Mg4Zn3HgF8 (R-3m)
functional: PET-MAD-S 1.6 (machine-learned potential)
elastic stiffness constant C11: 83.26 GPa
elastic stiffness constant C12: 24.68 GPa
elastic stiffness constant C13: 1.06 GPa
elastic stiffness constant C33: 13.85 GPa
elastic stiffness constant C44: -10.31 GPa
highest phonon frequency at q = 0 for the cell used in the calculation: 549.2 cm⁻¹

hexagonal Mn4AuC2As (#187)
functional: DFT (PBEsol)
average DOS within approximately ±0.4 eV of the Fermi level: 0.550 states/eV per atom
spin polarization around the Fermi energy: -25.79 %
largest on-site spin moment: 2.151 μ_B

trigonal PtCuAl (#164)
functional: HSE06 hybrid DFT
average DOS within approximately ±0.4 eV of the Fermi level: 0.279 states/eV per atom

Mn2Fe2Co (I4/mmm), Re substituting for Mn, 1 in 10
functional: optB88-vdW
average DOS within approximately ±0.4 eV of the Fermi level: 1.222 states/eV per atom
spin polarization around the Fermi energy: 11.17 %
net spin magnetic moment per cell: 42.93 μ_B
largest on-site spin moment: 2.477 μ_B

C15 NbCr2
functional: HSE06 hybrid DFT
formation enthalpy: 0.69 eV atom⁻¹
lab value: formation enthalpy -20.9 kJ/mol, or -0.0722 eV/atom

TeSe (P212121)
functional: DFT (PBEsol)
formation enthalpy: 0.08 eV atom⁻¹

hexagonal HfGe2 (#180), (0001)-oriented surface, 21.0 Å film
functional: PET-OMAD-S (machine-learned potential)
E_surf: 1.63 J m-2

tetragonal MgFeIr2 (#123), Mn substitutional on Fe, 1 in 8
functional: r2SCAN meta-GGA
remark: doubtful: it relaxed to a cell whose proportions differ from the given one's by over 8%
average DOS within approximately ±0.4 eV of the Fermi level: 0.729 states/eV per atom
spin polarization around the Fermi energy: -4.65 %
net spin magnetic moment per cell: 1.414 μ_B
largest on-site spin moment: 3.203 μ_B